DFT results

| crystal | symmetry | system | theory | remark | result |
|---|---|---|---|---|---|
| CdPb5O6 | - | sheet | r2SCAN meta-GGA | - | calculated E<sub>g</sub> 2.6 eV |
| CrCo2 | Cmcm | -1% biaxial strain in the (001) plane | r2SCAN+rVV10 | - | density of states within about 0.2 eV of the Fermi energy 1.042 states/eV per atom; strain energy per atom 4.058 meV atom⁻¹; average of the two in-plane principal stresses (tension taken as positive) -6.618 GPa |
| FeRuPt<sub>4</sub>Ni<sub>4</sub> | P4mm | - | rMS-RPBEl | - | magnetic moment 0.7 Bohr magnetons per atom |
| MnFe<sub>2</sub>CoNi | Fmm2 | +2% uniaxial deformation along [010], cell otherwise fixed | HSE06 hybrid DFT | - | calculated E<sub>g</sub> 0.0 eV |
| Fe<sub>3</sub>PdPtNi<sub>7</sub> | Pmmm | - | HSE12s | doubtful: the cell isn't fully relaxed | calculated E<sub>g</sub> 0.0 eV |
| ScPd<sub>6</sub>Te | P4/mmm | - | r2SCAN+SOC | - | average volume per atom 16 A^3/atom |
| ordered Cd<sub>0.5</sub>Mg<sub>0.5</sub>S<sub>0.5</sub>Te<sub>0.5</sub> | I-4m2 | - | r2SCAN-L | - | density of states within about 0.2 eV of the Fermi energy 0.063 states/eV per atom |
| CuAg<sub>5</sub> | Cmmm | +3% (001) biaxial strain | r2SCAN meta-GGA | - | average volume per atom 17 A^3/atom |
| CuGaSi<sub>2</sub>O<sub>6</sub> | R3 | - | r2SCAN meta-GGA | - | average volume per atom 9 A^3/atom |
| Hf5Ti3Mo6 | Pm | - | r2SCAN meta-GGA | - | average volume per atom 18 A^3/atom |
| Ag<sub>2</sub>HgSiS<sub>3</sub>Te | Cm | - | DFT (PBEsol) | - | lowest ω<sub>opt</sub>(Γ) (< 0 if imaginary) 20.57 cm⁻¹ |
| LaCdIn2Al4 | P4/mmm | - | SevenNet-0 (machine-learned potential) | - | average volume per atom 24 A^3/atom |
| Sr<sub>4</sub>CrFeO<sub>6</sub> | C2/m | uniaxially strained by +0.8% along [001] | HSE06 hybrid DFT | - | calculated direct gap E<sub>g</sub>,dir 1.817 eV; maximum local spin moment 3.598 μ_B |
| K2Ga2O2TeS | Pmm2 | - | SevenNet-0 (machine-learned potential) | - | average volume per atom 24 A^3/atom |
| Sr<sub>2</sub>SnH<sub>8</sub> | C2/m | - | HSE06 hybrid DFT | - | calculated direct gap E<sub>g</sub>,dir 3.558 eV |
| ordered Cd<sub>0.25</sub>Mg<sub>0.75</sub>S<sub>0.625</sub>Te<sub>0.375</sub> | P3m1 | +1% (0001) biaxial strain | HSE06 hybrid DFT | - | average volume per atom 27 A^3/atom |